DFT results

1. ZrMoN₂ (P312, trigonal): r2SCAN-L average DOS within approximately ±0.4 eV of the Fermi level 0.342 states/eV per atom